First-principles data

BaSrLaBiO₆ (P-1) by r2SCAN with the gap of HSE06, with independent particles -> film's extinction coefficient k at 633 nm 0.00, film's refractive index n at 633 nm 2.06
SnGeO₃ (R-3) by r2SCAN+rVV10 with the gap of HSE06, with independent particles -> film's extinction coefficient k at 633 nm 0.00, film's refractive index n at 633 nm 2.15